Task: estimate the r²SCAN result for rock-salt BaO (Fm-3m).
Answer: volume 21.3 Å³ per atom